Computed values

When Au substituting for Pd (site 3 of 3) in YPd6Cu6 (space group C2/m) (1 in 12) is calculated with r2SCAN+SOC (remark: doubtful: it includes the strain energy of another functional's geometry), the substitutional energy is 0.07 eV.
When a substitutional Ru impurity at the Si site (RuSi) in pyrite-type SiN2 (1 out of 16) is calculated with DFT-HSE06 (remark: doubtful: it includes the strain energy of another functional's geometry), the substitutional energy is 5.09 eV.
We ran PET-OMat-S (machine-learned potential) on a substitutional Cd impurity at the Ag site (CdAg) in CuAgNiCo (space group Pmm2) (1 out of 8) and found that its substitutional energy is -0.17 eV.
We ran r2SCAN+SOC on Sn substituting for Al in Mg6ZnAl (space group P-6m2) (1 in 6) (remark: doubtful: it includes the strain energy of another functional's geometry) and found that its substitutional energy is -0.34 eV.
When a substitutional As impurity at the S site (AsS) in SnHgAg2S2Se2 (space group C2) (1 out of 8) is calculated with DFT (LDA) (remark: doubtful: it includes the strain energy of another functional's geometry), the substitutional energy is 1.13 eV.
When a substitutional Na impurity at the Fe site (NaFe) (next to 4 Fe and 4 Si) in Fe3Si (space group Fm-3m) (1 out of 24) is calculated with r2SCAN+rVV10, the substitutional energy is 2.87 eV.
When Nb substituting for Ti in TiVMo2O6 (space group R3) (1 in 4) is calculated with DFT-r2SCAN (remark: doubtful: the cells may differ in a second way, such as a distortion that only some of them made, so their differences needn't come from the stated change), the substitutional energy is 1.16 eV.
When a substitutional O impurity at the S site (OS) (5-fold site) in Na2GeS3 (space group P21/c) (1 out of 12) is calculated with DFT-PBEsol, the substitutional energy is -1.29 eV.